Calculated properties

Formula, Symmetry, Method, ΔE(VB1–VB2) [eV]
ZrCaRb2Se4, No. 10, r²SCAN+rVV10, 0.14